Simulation summary

oxygen interstitial near the heterointerface of an amorphous ZrO2 film on amorphous Al2O3, distance to interface 1 = 2.7 Å, in a-ZrO2, local coordination 1 Al + 1 O at q = +2, 3 Al at q = -2
functional: TASK
remark: one site in one model; the glass itself may hold the carrier; includes a wider rearrangement of the stack; the defect moves or rebonds away from this site; its depth differs with its charge; the same calculation in HSE06 missed its lab check
+1/0 trap level above the valence band edge of amorphous ZrO2: 0.50 eV